Calculated properties

Q: What does transition-state theory on rev-vdW-DF2//r²SCAN+rVV10 (no better than guessing on published processes) give for the initial uptake of methylsilane with no inhibitor on clean p(2×2)-reconstructed Si(100) surface with asymmetric dimers compared with amorphous Al$_2$O$_3$ bearing 7.2 OH groups per nm² (precursor pressure of 10 Pa) (remark: this method missed its lab check on sticking probabilities; first steps on ideal surfaces, not a film's selectivity; one patch of a glass that a learned potential made; the limits are for a further step that takes 1 s or no time; the slab has a lower form; this approach missed its lab check on selectivity; uptake on Al2O3 may be too high; uptake on bare Si may be too low)?
A: The lower limit on log10 of the uptake rate on the bare Si surface normalized to that on Al$_2$O$_3$ at 600 °C is 2.9 and the upper limit of log10 selectivity (ratio of uptake rates) for bare Si over Al$_2$O$_3$ at 600 °C is 4.5.